Computed values

Bi2Sb4Se3Te6 (Cm), sheet, 2 layers
functional: rVV10
conduction-band effective mass: 0.08 m₀

Al2GaScN4 (Pm)
functional: LAK
conduction-band effective mass: 0.31 m₀

ZnMgSi2Sb2As2 (C2)
functional: PBEsol+U
remark: doubtful
conduction-band effective mass: 0.08 m₀

Ga2Si2O7 (C2/m)
functional: HSE06
conduction-band effective mass: 0.39 m₀